First-principles data

Task: estimate the PBEsol result for the (110) facet of ScZrGa₂ (Pmmm) (7.2-Å-thick slab).
Answer: surface energy 1.43 J/m²

Task: estimate the PBEsol result for the (010) surface of CsI3 (Pnma) (17.0 Å film).
Answer: surface energy 0.06 J/m²

Q: What does PBE give for the (111) facet of α-Li₂O (10.5-Å-thick slab) (remark: doubtful: it includes the strain energy of another functional's geometry)?
A: The surface energy is 0.50 J/m².

Q: What does PBEsol give for the (110) surface of HfPdAl (F-43m) (10.9 Å film)?
A: The surface energy is 1.69 J/m².

Task: estimate the WC result for the (100) facet of GaAl₂P₃ (Imm2) (7.7-Å-thick slab) (remark: doubtful: it includes the strain energy of another functional's geometry).
Answer: surface energy 0.94 J/m²

Q: What does r2SCAN give for the (110) facet of LiMg₂Pt (Fm3̄m) (9.0-Å-thick slab) (remark: doubtful: it includes the strain energy of another functional's geometry)?
A: The surface energy is 1.07 J/m².

Task: estimate the PBEsol result for the (110) facet of HfTaC₂ (P4/mmm) (4.5-Å-thick slab).
Answer: surface energy 2.04 J/m²

Task: estimate the LDA result for the (112̄0) facet of Al₄P₂AsSb (R3m) (8.1-Å-thick slab) (remark: doubtful: it includes the strain energy of another functional's geometry).
Answer: surface energy 0.80 J/m²

Task: estimate the PBE result for the (001) surface of epsilon-FeSi (P213) (15.6 Å film) (remark: doubtful).
Answer: surface energy 2.40 J/m²

Task: estimate the SevenNet-0 (machine-learned potential) result for the (001) facet of Mg₂Cd (Cmcm) (5.0-Å-thick slab).
Answer: surface energy 0.51 J/m²

Q: What does PBEsol give for the (100) facet of CaGa (Cmcm) (5.9-Å-thick slab)?
A: The surface energy is 0.76 J/m².

Q: What does SevenNet-0 (machine-learned potential) give for the (101̄0) facet of hexagonal InGaO₃ (P6₃/mmc) (8.6-Å-thick slab)?
A: The surface energy is 0.78 J/m².

In experiments on Al2O3 (phase not stated), the mean surface energy is 0.905 J/m² (polycrystal).
Q: What does PBEsol give for the (100) facet of theta-Al₂O₃ (C2/m) (11.5-Å-thick slab)?
A: The surface energy is 0.76 J/m².

Q: What does PBEsol give for the (010) facet of GaAlSb₂ (Pmc2₁) (7.5-Å-thick slab)?
A: The surface energy is 0.54 J/m².

Task: estimate the PBEsol result for the (112̄0) facet of AlB2-type CaGa₂ (8.6-Å-thick slab) (remark: doubtful: it includes the strain energy of another functional's geometry).
Answer: surface energy 1.15 J/m²

Q: What does LAK give for the (110) facet of GeSe₂ (I4̄2d) (15.0-Å-thick slab) (remark: doubtful: it includes the strain energy of another functional's geometry)?
A: The surface energy is 0.51 J/m².

Q: What does PBEsol give for the (101̄0) facet of hexagonal CdTe (11.9-Å-thick slab)?
A: The surface energy is 0.24 J/m².

Task: estimate the PBEsol result for the (112̄0) facet of InGaAl₂P₄ (R3m) (9.8-Å-thick slab).
Answer: surface energy 0.84 J/m²

Task: estimate the r2SCAN+SOC result for the (010) facet of PtPdSi₂ (Pmc2₁) (18.0-Å-thick slab).
Answer: surface energy 2.12 J/m²

Task: estimate the MACE-MPA-0 (machine-learned potential) result for the (112̄0) facet of delafossite PdCoO₂ (4.3-Å-thick slab).
Answer: surface energy 0.83 J/m²

Q: What does PBE+D3(BJ) give for the (11-20) surface of Al2PAs (R3m) (11.9 Å film) (remark: doubtful: it includes the strain energy of another functional's geometry)?
A: The surface energy is 1.04 J/m².

Q: What does r2SCAN+SOC give for the (100) facet of LaSH (P4/nmm) (16.3-Å-thick slab) (remark: doubtful: it includes the strain energy of another functional's geometry)?
A: The surface energy is 1.03 J/m².

Task: estimate the PBE result for the (110) surface of TiSnSe4 (Imma) (5.2 Å film) (remark: doubtful: it includes the strain energy of another functional's geometry).
Answer: surface energy 0.17 J/m²

Q: What does r2SCAN+rVV10 give for the (110) facet of CsCl-type TiRu (10.8-Å-thick slab) (remark: doubtful: it includes the strain energy of another functional's geometry)?
A: The surface energy is 3.09 J/m².

Q: What does PBEsol give for the (110) facet of chalcopyrite CuGaTe₂ (4.2-Å-thick slab)?
A: The surface energy is 0.35 J/m².

Q: What does r2SCAN give for the (010) facet of Sn₂Sb₂Se₅ (Cm) (8.9-Å-thick slab) (remark: doubtful: it includes the strain energy of another functional's geometry)?
A: The surface energy is 0.21 J/m².

Q: What does PBEsol give for the (112̄0) facet of In₃PAsSb (P3m1) (4.4-Å-thick slab)?
A: The surface energy is 0.41 J/m².

Experiment gives SiO2 (quartz, P3121) a mean surface energy of 0.78 J/m² (powder).
Q: What does PBEsol give for the (0001) surface of α-quartz SiO2 (P3221) (7.3 Å film)?
A: The surface energy is 2.39 J/m².

As measured, TaC (phase not stated) has a mean surface energy of 1.29 J/m² (1373 K).
Task: estimate the PW91 result for the (110) facet of zinc-blende TaC (8.4-Å-thick slab) (remark: doubtful: it includes the strain energy of another functional's geometry).
Answer: surface energy 2.24 J/m²

Q: What does r2SCAN give for the (112̄0) facet of MgZnO₂ (P3m1) (8.2-Å-thick slab)?
A: The surface energy is 1.35 J/m².

In experiments on the (110) surface of GaP (F-43m), the surface energy is 1.9 J/m² (zinc-blende, (110) face).
Q: What does r2SCAN give for the (110) surface of zinc-blende GaP (F-43m) (3.8 Å film) (remark: doubtful: it includes the strain energy of another functional's geometry)?
A: The surface energy is 0.71 J/m².

Q: What does PBE give for the (101̄0) facet of Hf₂S (P6₃/mmc) (11.7-Å-thick slab)?
A: The surface energy is 2.03 J/m².